DFT results

At the TASK level, Cu2InBTe4 (I-4, #82) (remark: doubtful) shows a conduction-band effective mass of 0.41 m₀.
According to HSE06, Au3Al5 (Pmmm) has a calculated energy band gap of 0.0 eV.
At the r²SCAN level, AgI3 (R-3m, #166) shows a ρ of 5.103 g/cc, a mean nearest-neighbor separation of 2.966 Å, an a-axis lattice constant of 4.512 Å, a lattice constant c of 27.05 Å and an average I-site bond length (first coordination sphere) of 3.001 Å.
At the LDA level, InPd4NiSn2 (Amm2, #38) (remark: doubtful: it includes the strain energy of another functional's geometry) shows an E_form of -0.4 eV/atom.
According to r²SCAN, ScNiBi2 (P4/nmm, #129) (at 1 GPa) has a calculated energy band gap of 0.0 eV.
At the PBEsol level, TlRbLi2Te2 (P4mm, #99) shows a static dielectric constant of 20.
At the r²SCAN+D3(BJ) level, C6H6BrN (P21/m, #11) (at 3 GPa) shows a calculated energy band gap of 3.8 eV.
According to r²SCAN, ordered Ba0.5Sr0.5Nb2O6 (P2/m, #10) (-1.2% biaxial strain in the (100) plane) has a d_max from Nb to its first coordination shell of 2.247 Å and a lattice strain Δd/d0 of the (100) planes of 1.459 %.
At the PBEsol level, monoclinic BaBiO3 (C2/m) (at 6 GPa) (remark: doubtful: the gap is so narrow that the bands may be crossed or inverted) shows a calculated energy band gap of 0.0 eV.
At the PET-OMat-S (machine-learned potential) level, Ti2Pb3 (Fdd2) shows a bulk modulus of 64 GPa.
According to LDA, RbBrCl2 (R-3m, #166) (+1% biaxial strain in the (0001) plane) has a volume per atom of 28 Å³ per atom.
According to PBEsol, ZrPtAl (P-62m) has a bulk modulus of 168 GPa.
At the HSE06 level, SrIn2SnO6 (R-3, #148) (+0.5% biaxial strain in the (0001) plane) shows a lattice strain Δd/d0 of the (0001) planes of -0.329 %.
According to LDA, RuFe3Al4 (P4/mmm) has a density of states within about 0.2 eV of the Fermi energy of 1.063 states/eV per atom, a spin polarization ratio near the Fermi energy of -49.11 % and a highest spin magnetic moment among all atomic sites of 0.696 μB.
According to SevenNet-l3i5 (machine-learned potential), MgCdZnSe2S (P21) has a relative energy vs. C2 ordering of -0.245 meV atom⁻¹.
At the r²SCAN level, ordered CdHf0.5Zr0.5N2 (P2/m, #10) (on the lattice of Mg2HfZrN4) shows a bulk modulus of 315 GPa.